Q: What does HSE06 give for an O vacancy with added H and F near the interface of orthorhombic Hf0.5Zr0.5O2(100) on amorphous SiO2 (0.3 Å into the orthorhombic Hf0.5Zr0.5O2 from interface 1) (remark: one site in one model; a metastable level; this method missed its lab check)?
A: The ε(+2/+1) above the valence band of orthorhombic-phase Hf₀.₅Zr₀.₅O₂ is 4.85 eV, the ε(+1/0) above the valence band of orthorhombic-phase Hf₀.₅Zr₀.₅O₂ is 2.32 eV, the ε(0/-1) above the valence band of orthorhombic-phase Hf₀.₅Zr₀.₅O₂ is 5.17 eV and the ε(-1/-2) above the valence band of orthorhombic-phase Hf₀.₅Zr₀.₅O₂ is 4.99 eV.

Task: estimate the HISS result for an O vacancy with added Cl near the interface of orthorhombic Hf0.5Zr0.5O2(100) on amorphous Al2O3 (0.0 Å into the amorphous Al2O3 from interface 1) (remark: one site in one model; one charge is only metastable; the same calculation in HSE06 missed its lab check).
Answer: ε(-2/-3) above the valence band of orthorhombic-phase Hf₀.₅Zr₀.₅O₂ 6.67 eV